Computed values

## CsCl-type cobalt monosilicide [Pm3̄m, cubic]
RPBE results
max. atomic spin moment ms: 0.664 Bohr magnetons

## HfNbCN [P4/mmm, tetragonal]
GGA-PBEsol results
average DOS within approximately ±0.2 eV of the Fermi level: 0.350 states/eV per atom
average Fermi velocity: 8.005 10⁵ m/s

## NaHgBr₂ [R3̄m, rhombohedral]
PET-OMat-S (machine-learned potential) results
minimum optical phonon frequency ω_min at the Γ point (imaginary modes negative): 32.18 cm^-1

## Pb₂ZrHfO₆ [Pmm2, orthorhombic], uniaxially strained by +1.6% along [001]
HSE06@PBE results
calculated minimum direct band gap: 3.835 eV

## Zr3Ge3N8 [R-3m]
GGA-PBE results
remark: without LO-TO splitting
highest phonon wavenumber at q = 0 (without LO–TO splitting): 741 cm^-1

## KGeAsCl₂ [P6̄m2, hexagonal], under 4.5 GPa pressure
MACE-MPA-0 (machine-learned potential) results
cell volume per atom: 26.1 A^3/atom

## CsKSiF₆ [F4̄3m, cubic], uniaxially strained by +0.75% along [110]
HSE06@PBE results
calculated VBM–CBM gap: 9.41 eV

## TiWAl [P6̄m2, hexagonal]
RPBE results
cell volume per atom: 16.3 A^3/atom